| Formula | Space group | Functional | Result |
|---|---|---|---|
| AlNaO4Zn2 | Pmn2_1, No. 31 | r²SCAN | volume 11.9 Å³/atom |
| Sm2O2(CO3) | C2/c | r²SCAN, of the electrons alone, at long wavelengths | refractive index 1.888; birefringence 0.051 |